Simulation summary

When the (11-20) surface of InAl2PSb2 (P3m1) (10.7 Å film) is calculated with hybrid DFT (HSE06), the surface formation energy is 0.42 J/m2.

When the Na$_2$CN$_2$(100) surface (C2/m) (9.5 Å film) is calculated with hybrid DFT (HSE06), the surface formation energy is 0.57 J/m2.

When the HgZn$_2$S$_3$(110) surface (P2$_1$) (7.6 Å film) is calculated with PET-OMat-S (machine-learned potential), the surface formation energy is 0.25 J/m2.

We ran PET-OMat-S (machine-learned potential) on the (0001) surface of SnTe2 (P-3m1) (11.4 Å film) and found that its surface formation energy is 0.10 J/m2.

When the ordered Ga$_{0.2}$Al$_{0.8}$As$_{0.4}$Sb$_{0.6}$(100) surface (I-4m2) (6.3 Å film) is calculated with HISS (remark: doubtful: it includes the strain energy of another functional's geometry), the surface formation energy is 0.76 J/m2.

We ran hybrid DFT (HSE06) on the La$_6$Co$_2$N(010) surface (C2/m) (5.7 Å film) (remark: doubtful: it includes the strain energy of another functional's geometry) and found that its surface formation energy is 0.66 J/m2.

We ran hybrid DFT (HSE06) on the TiV$_3$(100) surface (P4/nmm) (6.0 Å film) (remark: doubtful: it includes the strain energy of another functional's geometry) and found that its surface formation energy is 2.38 J/m2.

When the La$_3$NiSn(10-10) surface (P6$_3$/mmc) (12.8 Å film) is calculated with DFT-PBEsol, the surface formation energy is 0.70 J/m2.

We ran DFT-PBEsol on the K$_2$AuCoO$_4$(010) surface (Amm2) (6.6 Å film) and found that its surface formation energy is 0.22 J/m2.

When the ordered Hf$_{0.5}$Zr$_{0.5}$AsS(100) surface (Imm2) (7.1 Å film) is calculated with optB88-vdW (remark: doubtful: it includes the strain energy of another functional's geometry), the surface formation energy is 1.48 J/m2.

When the ordered PbSnSe$_{0.5}$Te$_{1.5}$(100) surface (C2/m) (14.5 Å film) is calculated with WC (remark: doubtful: it includes the strain energy of another functional's geometry), the surface formation energy is 0.45 J/m2.

We ran HSE12s on the Hf$_3$Rh$_2$NiGa$_3$(10-10) surface (P-62m) (18.4 Å film) (remark: doubtful: it includes the strain energy of another functional's geometry) and found that its surface formation energy is 2.26 J/m2.